compound  symmetry  case  theory  remark  result
ordered BiSbSe1.5Te1.5  Pm  -  PBEsol+D3(BJ)  doubtful: it includes the strain energy of another functional's geometry  formation enthalpy -0.20 eV atom⁻¹
Cu3AsSe4  I-42m  Sb substituting for As, 1 in 4  DFT-PBE  doubtful: it includes the strain energy of another functional's geometry  energy of substitution -0.31 eV